formula; space group; theory; result
YPd3S4; No. 223; r2SCAN; "mean on site force constant (Y) 53 N/m; mean on site force constant (Pd) 155 N/m; mean on site force constant (S) 150 N/m"
BaMgVF6; No. 163; r²SCAN+U; "mean on site force constant (Ba) 101 N/m; mean on site force constant (Mg) 198 N/m; mean on site force constant (V) 263 N/m; mean on site force constant (F) 101 N/m"